Simulation summary

Crystal; Symmetry; Case; Functional; Remark; ω_max(Γ) [cm^-1]
Ti5S4; I4/m; -; PET-OMat-S (machine-learned potential); without LO-TO splitting; 365
Cu3Pt; Pm-3m; biaxially strained by +1.2% in the (001) plane; PBEsol; without LO-TO splitting; 240
GaMoTa2; P4/mmm; -; HSE06; without LO-TO splitting; 251
V2Se; P4/nmm; on the lattice of V2Te; HSE06+D3(BJ); without LO-TO splitting; 337
VZr3C2N2; R-3m; -; PET-OMat-S (machine-learned potential); "not the ground state; without LO-TO splitting"; 636
Nb2VAu2; I4/mmm; -; HSE06; without LO-TO splitting; 290
KTaF6; Fm-3m; on the lattice of RbTaF6; r²SCAN; without LO-TO splitting; 679
Pt5Au; P4/mmm; -1.2% biaxial strain in the (001) plane; HSE06; without LO-TO splitting; 183
Au2SbAsS4; P1; biaxially strained by -2% in the (010) plane; r²SCAN; without LO-TO splitting; 413
B2 RhAl; Pm-3m; -; CHGNet 0.3.0 (machine-learned potential); without LO-TO splitting; 149
Ga2In2As3Sb; P3m1; uniaxially strained by -1.6% along [1-100]; PBEsol; without LO-TO splitting; 246
Al2Se5; I4/m; -; PET-MAD-S 1.6 (machine-learned potential); without LO-TO splitting; 420